Computed values

When one impact of a neutral 50 eV Kr atom on fluorinated monoclinic HfO2(-111), with 18.3 F per nm² (incident along the normal, aimed at a point 0.1 Å from the highest Hf atom, on a line that passes 0.54 Å from F 1.8 Å above the top and 0.10 Å from Hf at the top, slab at 0 K, depths below the host's highest atom, negative above it) is calculated with r2SCAN molecular dynamics (remark: one trajectory, not a mean), the distance between the projectile and the closest atom at time 43.8 fs is 1.83 angstrom, the distance between the projectile and the closest atom at time 55 fs is 2.15 angstrom, the distance between the projectile and the closest atom at time 102.1 fs is 2.50 angstrom, the distance between the projectile and the closest atom at time 125.1 fs is 2.55 angstrom, the distance between the projectile and the closest atom at time 144.7 fs is 3.02 angstrom and the distance between the projectile and the closest atom at time 186 fs is 3.51 angstrom.
We ran r2SCAN on lithium- and aluminum-codoped wurtzite ZnO, with 8.33% and 8.33% of cation sites occupied, respectively (no applied stress, one quasirandom Zn40Li4Al4O48 supercell, single-domain homogeneous reversal by way of the h-BN-type structure) (remark: the same calculation in r2SCAN+rVV10 missed its lab check; real films switch at far lower fields) and found that its intrinsic Ec from the steepest slope of the path (forward) is 16.1 MV/cm and its intrinsic coercive field for backward switching, from the steepest slope of the energy path is 15.3 MV/cm.
We ran RPBE//r2SCAN+rVV10 on the ligand transfer F* + SiBr4 → Br* + SiFBr3, which hands Br to a top Zn atom (originally bonded to 5 F) on (110) ZnF2 (simulation cell with a 1.65 nm² cross-section parallel to the surface) (remark: not checked against measurements) and found that its energy of the most strongly bound state found relative to the separated reactants is -0.37 eV and its energy of the separated products relative to the most strongly bound state found is -0.28 eV.
We ran r2SCAN on SiC (carborundum) [F-43m] (constant hydrostatic P = −2 GPa, tension ∥ [100], other σij relaxed, σ and ε referenced to the state under P alone) and found that its volume change at 1% tensile strain is 0.5 %, its volume change at 2.5% tensile strain is 1.4 %, its volume change at 5% tensile strain is 2.9 %, its volume change at 7.5% tensile strain is 4.6 %, its volume change at 10% tensile strain is 6.4 % and its volume change at 12.5% tensile strain is 8.3 %.
When a C atom (bonded to 3 H and C; one of 2 alike) of intact adsorbed iPrOH on bare MgO(100) (coverage 0.71 per nm²) is calculated with HSE06 ΔSCF on r2SCAN+rVV10 geometries, the EB(C 1s) (adsorbate-free surface E_vac = 0, calibrated to one experimental line) is 289.83 eV.
When an O atom (bonded to 2 In and 1 Zn; 3.75 Å from the defect) at interstitial H (charge -1; as a hydroxyl; nearest metals Zn at 2.4 Å, Zn at 2.7 Å, Zn at 2.7 Å, In at 2.8 Å and In at 2.9 Å) in amorphous In-Zn oxide (In:Zn = 2:1) is calculated with LAK on r2SCAN geometries (remark: such values missed their lab check; a learned potential made the glass; it may ionize in a larger cell; metals trap two of the electrons, and in HSE06 such forms are almost never as stable as charge +1; includes a lasting rearrangement of the glass), the ¹⁷O QCC (C_Q) is 4.66 MHz.
We ran rev-vdW-DF2//r2SCAN+rVV10 on the etch step (*Ge)GeF3 + F(g) → *Ge• + GeF4(g) (F• breaking the last Ge-Ge back bond; once the site has reacted with 2 F2) on F-terminated Si0.5Ge0.5(100)-(2×1) surface with one F per dimer atom (simulation cell with a 1.22 nm² cross-section parallel to the surface) (remark: r2SCAN+rVV10 missed its lab check on barriers; no saddle was found; one random arrangement of the alloy; other bonds change too; semilocal DFT tends to lower or remove radicals' barriers) and found that its Ea,overall (largest rise from any state to a later one, incl. desorption) is 0.44 eV.
When V_Ga near the interface of pseudomorphic Al0.25Ga0.75N on GaN(0001) (1.6 Å into the GaN from interface 2, the N face, (000-1), of GaN against Al0.25Ga0.75N, at a site bonded to 4 N, Fermi level at the VBM of GaN, against α-Ga) is calculated with HSE06 (remark: one site in one model; a broken-symmetry spin state; a hybrid's energy for a metal is a doubtful reference; not checked against measurements), the ΔEf, charge state +1 is 7.18 eV.
We ran LAK on r2SCAN geometries on an O atom (bonded to 1 In, 1 Ga and 2 Zn at 1.88 to 2.14 Å) in amorphous multicomponent oxide with In, Ga and Zn cations in a mole ratio of 1:3:6 (quenched structure 5, no defects) (remark: such values missed their lab check; a learned potential made the glass) and found that its ¹⁷O QCC (C_Q) is -3.06 MHz.
We ran PBEsol on the band of the antisymmetric deformation of CH3 bonded to Si (6 modes per cell) at the reacting site before the step O-SiMe3* + Al2Me6 → O-Al2Me5* + SiMe4 (earlier: SiMe3(NMe2) binds at O-H and loses NMe2 as HNMe2) on OH-terminated α-Al2O3(0001) with 15.3 bridging OH nm⁻² (cell covering 1.4 square nanometres) (remark: such values missed their lab check in r2SCAN+rVV10) and found that its harmonic freq. (intensity-weighted avg.) is 1418 cm⁻¹.
When the reaction CCO* → CO* + C* on Mo(321) precovered with 18.9 O per nm² (1.11 nm² cell) is calculated with rev-vdW-DF2 (remark: this method missed its lab check on clean surfaces' barriers; the layer has a lower arrangement that the search missed; the surface itself rearranges; counts from the reactant's rearranged layer; may include a further rebuilding of the surface), the ΔETS relative to the clean surface (gas-phase reference for both) is 4.22 eV.
When the surface reaction SiClN(C(CH3)(NCH(CH3)2))(CH(CH3)2)(ads) → SiN(C(CH3)(NCH(CH3)2))(CH(CH3)2)(ads) + Cl(ads) on CoSi2(110) with Co/Si termination is calculated with RPBE//rev-vdW-DF2 (remark: an earlier saddle may be higher; no saddle was found on the path), the barrier along the proposed path, relative to the adsorbed reactant is 0.21 eV.